Simulation summary

Crystal  Space group  System  Method  Remark  Formation energy [eV]
WSSe  Pm  neutral W-site vacancy (VW) (next to 2 S and 4 Se), 24-atom host supercell, chemical potentials taken from the elemental phases  rSCAN  doubtful: it includes the strain energy of another functional's geometry  5.07
Cd2K2STe2  C2/m  neutral Te-site vacancy (VTe), 28-atom host supercell, chemical potentials taken from the elemental phases  HSE06  -  2.49
K3NaMo2O8  P-3m1  neutral O vacancy (2-fold site), 42-atom cell, from the pure elements  r²SCAN+rVV10  -  5.11
TiCa6O8  Fm-3m  neutral O interstitial (O_i), 30-atom host supercell, chemical potentials taken from the elemental phases  MACE-MPA-0 (machine-learned potential)  -  0.51
Zr2HfS3Se3  -  neutral Zr-site vacancy (VZr) (site 2 of 2) in a sheet, 27-atom host supercell, chemical potentials taken from the elemental phases  PET-OMat-S+D3(BJ) (machine-learned potential)  -  6.18
Al8Cu2Ni3Rh3  P4/mmm  neutral Rh-on-Al antisite (RhAl) (14-fold site), 32-atom host supercell, chemical potentials taken from the elemental phases  SevenNet-0 (machine-learned potential)  -  0.51
VNbP  P31m  neutral Nb-site vacancy (v_Nb), 27-atom host supercell, chemical potentials taken from the elemental phases  r²SCAN+SOC  doubtful: it includes the strain energy of another functional's geometry  2.85
In3Ag5  P3m1  neutral Ag-site vacancy (VAg) (site 2 of 5), Ag-rich case, periodic cell with 32 atoms  r2SCAN  doubtful  0.63